* the reaction WF6(g) + 6 SiH(CH3)3(g) → W(s) + 6 SiF(CH3)3(g) + 3 H2(g): ωB97M(2) with measured sublimation enthalpies (remark: the same calculation in ωB97M-V missed its lab check) reaction enthalpy at 298 K -6.43 eV
* amorphous 2:1:3 indium-gallium-zinc oxide, O atom (neighbours Ga at 1.92 Å (which has 4 O), In at 2.19 Å (6 O), In at 2.21 Å (5 O), In at 2.43 Å (6 O); 2.69 Å from the defect) at an O vacancy (charge +2; the missing O was bonded to 3 In and 1 Zn; nearest metals In at 2.2 Å, Zn at 2.4 Å, In at 2.4 Å, In at 2.5 Å and Zn at 2.8 Å): r²SCAN (remark: not checked against measurements; a learned potential made the glass; without the cell's charged background, about 0.2 eV higher per unit of positive charge; with the core hole its sign may differ) initial-state O 1s binding-energy shift (relative to its element's mean in the defect-free film) 0.83 eV, initial-state O 1s binding-energy shift (relative to the same atom without the defect) 0.78 eV
* an extra B atom in amorphous Ta50C25N25, relaxed from the largest voids, mean over sites: PBEsol on r2SCAN geometries (remark: not checked against measurements; a learned potential made the glass) solution energy (against bulk B) -0.27 eV
* amorphous 3:2:1 indium-gallium-zinc oxide, O atom (bonded to 2 In and 1 Ga; 1.63 Å from the defect) at interstitial H (charge +1; as a hydroxyl; nearest metals In at 2.6 Å, In at 2.6 Å, Ga at 2.6 Å, Ga at 2.7 Å and In at 3.0 Å): r²SCAN (remark: such values missed their lab check; a learned potential made the glass) quadrupole coupling C_Q of ¹⁷O 3.03 MHz, field-gradient asymmetry η 0.30
* bond-breaking step CHCHCHCHCCHCH* → CHCHCHCHC* + C2H2* on η2-CuAl(001) (b < c < a) terminated in Al/Cu: r2SCAN+rVV10//rev-vdW-DF2 (remark: the same calculation in rev-vdW-DF2 missed its lab check; the surface itself rearranges; only an estimate, as no saddle converged) activation barrier from the adsorbed reactant 1.77 eV
* BaF2(111) surface, reaction Ba(PMe3)* + 2 F* → Ba vacancy + BaF2(PMe3)(g) at a top Ba atom (originally bonded to 7 F), 1.48 nm² surface cell: ωB97M-V//r2SCAN+rVV10 (remark: not checked against measurements) desorption energy of the etch product 6.17 eV
* wurtzite aluminum nitride, Ti–O defect pair (TiAl–ON), charge +1, spin 1/2, about Cs symmetry, nucleus: Al with 4 N at 1.89 to 1.90 Å, 3.18 Å from the atom with the most spin, mean of 2 alike: PBEsol on HSE06 geometries quadrupole coupling eQVzz/h of ²⁷Al 1.26 MHz, net spin on the atom (in its Voronoi cell) 0.006 electrons
* fluorinated m-HfO2(001) with 7.6 bridging F/nm², C atom (in C6H15O3Si; bonded to 2 H, O and C; one of 3 alike) of reacted Si(OEt)4 (split into C6H15O3Si (on Hf and O) and C2H5O (on Hf)), adsorbed at an areal density of 0.95/nm²: HSE06 ΔSCF on r2SCAN+rVV10 geometries (remark: its lab check passed, but had no case like this; one of several forms of this termination; the surface is metastable, as it has a lower form; other products may be lower) core-level C 1s binding energy (from the vacuum level of the adsorbate-free surface, calibrated to one measured line) 292.25 eV
* m-zirconium dioxide, Sc at the Zr position (ScZr), charge +1, spin 1, about C1 symmetry, nucleus: Sc with 7 O at 2.10 to 2.22 Å, part of the defect, 2.16 Å from the atom with the most spin: r2SCAN on HSE06 geometries (remark: transition-metal guests' couplings missed their lab check; a lower, rearranged state exists) isotropic ⁴⁵Sc hyperfine coupling a -13.9 MHz, axial ⁴⁵Sc hyperfine coupling b (A∥ = a + 2b) 0.46 MHz
* tetragonal iridium oxide in P42/mnm, no. 136, Ca at the Ir position (CaIr): optB86b-vdW on r2SCAN geometries (remark: not checked against measurements) solution energy (against bulk Ca and bulk Ir) -3.55 eV
* cubic triniobium aluminide in Pm-3n, no. 223, free-standing (110) slab, 0.64 nm thick,, atomic layers: 7, termination: Nb on Al (both faces), unrelaxed first interlayer spacing: 0.92 Å, temperature: 300 K, current direction: [001]: PBEsol on rescaled r2SCAN geometries (remark: not checked against measurements) ballistic conductance per width (Fermi level shifted by -0.2 eV) 6.92 G₀/nm, ballistic conductance per width (Fermi level shifted by -0.1 eV) 4.84 G₀/nm, ballistic conductance per width (Fermi level shifted by +0.1 eV) 3.89 G₀/nm, ballistic conductance per width (Fermi level shifted by +0.2 eV) 4.36 G₀/nm
* gas-phase reaction of MoF5 with CH3CH(CH3)OH to form Mo(CH3CH(CH3)O)F4 by proton transfer and HF elimination: transition-state theory with Eckart tunneling on ωB97M-V//ωB97X-D3(BJ) (remark: this method missed its lab check on rates; overstated, as the saddle lies below the reactants) log10 of the reaction probability per collision (100 °C, high-pressure limit) -2.6, log10 of the reaction probability per collision (200 °C, high-pressure limit) -3.4, log10 of the reaction probability per collision (300 °C, high-pressure limit) -3.9, log10 of the reaction probability per collision (400 °C, high-pressure limit) -4.3